Computed values

Formula	Space group	Method	Bulk modulus [GPa]
SmGa$_{2}$	P6/mmm	r2SCAN	80
Sc$_{11}$CrW$_{12}$O$_{48}$	P2/m	r2SCAN+U	219
Sc2InSe4	Cmcm	r2SCAN+rVV10	62
Sc2InN	P63/mmc	r2SCAN	109
La$_{5}$AsSe$_{4}$	I4/mmm	r2SCAN+rVV10	75
CaAu$_{3}$Sn$_{2}$	C2/m	r2SCAN	78
Mg2HgSe3	Cc	r2SCAN+rVV10	51
ordered Hf$_{2}$In$_{2.5}$Al$_{0.5}$	P4/m	r2SCAN+rVV10	106
V3Pd5	Pbam	r2SCAN	168
La$_{5}$Pb$_{2}$Sb	Pbam	r2SCAN+rVV10	48
CaNi4Zn	P-6m2	r2SCAN+rVV10	130
LaPd2Si2	I4/mmm	r2SCAN	128
BaLaTi2O6	P4/mmm	r2SCAN	189
Ni2TiIn	Fm-3m	r2SCAN	164
ordered InAs$_{0.5}$P$_{0.5}$	P$\bar{4}$m2	r2SCAN+rVV10	65
Co$_{6}$AlSi	P4/mmm	r2SCAN	208